First-principles data

| Formula | Space group | Case | Theory | Remark | Result |
|---|---|---|---|---|---|
| wurtzite aluminium nitride | P6<sub>3</sub>mc | P-for-Al substitution (PAl), N↑ − N↓ equivalent to 1 μB at q = +1 and 0 μB at q = 0, higher-lying local minimum at q = 0 | DD-r2SCAN | one charge is never the lowest (negative U); such values missed their lab check | vertical transition energy for radiative electron capture, initial charge state +1 0.21 eV; E<sub>abs</sub> for electron photoemission to the conduction band from q = 0 (vertical) 4.71 eV; classical (Franck-Condon) emission energy for radiative hole capture at charge 0 1.93 eV; vertical excitation energy from the VBM to the defect level, initial charge state +1 6.44 eV |
| first transition state in the aqueous cleavage of the Si-N bond of Si(OSi(OH)3)(OH)2-NHSiH3 (a cluster model of nitride with silica on it) by H3PO4 with H3O⁺ | - | 3 further explicit waters, etchant at 1 mol/L, its parts already together, associative path; at this point: Si-O forms | ωB97M-V/SMD//B3LYP-D4 | - | Si-N WBO (bond to leaving group) 0.51; intrinsic atomic orbital (IAO) charge on the Si center 1.88 e; IAO charge on the leaving N -0.94 e; Si-O Wiberg bond order (forming bond) 0.18 |
| bilayer of GaSe-type GaInTe2 (Te-Ga-In-Te from the bottom) sliding from AbbA BccB to AbbA CaaC stacking | - | stacking listed bottom to top, anions in uppercase | r2SCAN+rVV10 | not checked against measurements; the shear stress is rough | peak interlayer shear stress (out of AbbA BccB stacking) 290 MPa |
| α-cristobalite SiO<sub>2</sub>(101) slab with single (Q3) silanols at a coverage of 4.9 nm⁻² | - | W atom (in Cl3HSW; bonded to 3 Cl and S, and to O of the surface) of the adsorbed product of the step O-WCl4* + H2S → O-WCl3(SH)* + HCl (earlier: WCl5 binds at O-H and loses Cl as HCl), surface coverage 0.61 nm⁻² | r2SCAN ΔSCF on r2SCAN+rVV10 geometries | its lab check passed, but had no case like this; its calibration, in a metal, may not carry over; the product may have lower forms; about the mean of a spin-split line; less sure for a transition metal in a compound | binding energy E<sub>b</sub> of the tungsten 4f7/2 level with respect to the vacuum level of the surface without adsorbates (calibrated to one measured line) 41.16 eV |
| corundum (aluminum(III) oxide) | - | vanadium-for-Al substitution, energetically preferred configuration in each charge state | HSE06 | the supercell may bias an open shell's anisotropy; not checked against measurements | dE_f/dε for biaxial strain in the (001) plane, tension positive, q = 0 -115 meV/%; ∂E<sub>form</sub>/∂ε for [100] uniaxial loading with free lateral relaxation, tensile strain positive, charge 0 -40 meV/% |
| amorphous oxide with a metal composition of In:Ga:Zn = 10:1:1 | - | In atom (bonded to 5 O; 3.86 Å from the defect) at interstitial H (charge -1; as a hydroxyl; nearest metals In at 2.7 Å, In at 2.8 Å, In at 2.8 Å, In at 3.0 Å and In at 3.0 Å) | r²SCAN | such values missed their lab check, which had only other elements; a learned potential made the glass; metals trap two of the electrons, and in HSE06 such forms are almost never as stable as charge +1; includes a lasting rearrangement of the glass | ¹¹⁵In quadrupolar coupling constant C_Q 231 MHz; asymmetry parameter of the nuclear quadrupole interaction 0.13 |
| nickel monoaluminide (NiAl) | Pm-3m | I hopping between interstitial positions, at the energy minimum I displaces one Al atom and sits on its lattice site | RPBE on rescaled r2SCAN geometries | not checked against measurements; the lowest interstitial has a host atom off its site, which may take a high barrier to reach; the small cell strains the interstitial, raising its energy; the small cell strains the saddle, raising its energy; reaching this path from the most stable site may cost more | 3D migration energy barrier E<sub>m</sub> without zero-point correction 0.57 eV; activation energy for three-dimensional migration including r2SCAN zero-point energy 0.56 eV |
| amorphous Ga-Zn oxide (Ga:Zn = 1:5) | - | O atom (neighbours Ga at 1.82 Å (which has 4 O), Zn at 1.93 Å (4 O), Zn at 1.96 Å (3 O); 2.5 Å from the defect) at an O vacancy (charge 0; the missing O was bonded to 1 Ga and 3 Zn; nearest metals Zn at 1.5 Å, Zn at 1.6 Å, Zn at 1.6 Å, Ga at 2.6 Å and Zn at 3.2 Å) | r2SCAN with a full core hole | such values missed their lab check; a learned potential made the glass | O K-edge XAS onset shift vs. the same atom in the defect-free structure -0.59 eV; change in oxygen K-edge X-ray absorption centroid energy from that of the same atom without the defect 0.08 eV |